{"compound": "unsupported (001) nanosheet comprising 6 cationic layers of orthorhombic Pca21-Hf0.5Zr0.5O2", "system": "polar axis c, Hf and Zr in alternate planes, with 3 H2O taken up on each face per 26 Å² cell, faces named by its polarization as cut", "method": "r²SCAN+rVV10", "remark": "this method missed its lab check; the film left that phase as it relaxed, and what it became depends on the search; rough, as the bare film leaves this phase", "integral adsorption energy per H2O, starting from the uncovered film (negative for exothermic uptake) [eV]": -1.269}
{"compound": "freestanding (100)-oriented tetragonal ZrO2 (P42/nmc) thin film with a thickness of 8 cation layers", "system": "indexed on a 3.6 × 3.6 × 5.2 Å cell, with 1 × (O replaced by 2 Cl) on each face per 37 Å² cell", "method": "LDA on r²SCAN+rVV10 geometries", "remark": "not checked against measurements; rough, as the bare film leaves this phase", "energy of the exchange reaction between the bare film and HCl, evolving H2O, per O replaced by 2 Cl (negative if exothermic) [eV]": -2.035}
{"compound": "a free-standing (011) film of 8 cation layers cut from polar orthorhombic (Pca21) HfO2", "system": "polar axis c, with 3 NH3 taken up on each face per 37 Å² cell", "method": "one-shot HSE06 on r²SCAN+rVV10 orbitals and geometries", "remark": "not checked against measurements; includes the effect of the field from its faces' net charge; rough, as the bare film leaves this phase", "integral adsorption energy per NH3, starting from the uncovered film (negative for exothermic uptake) [eV]": -0.570}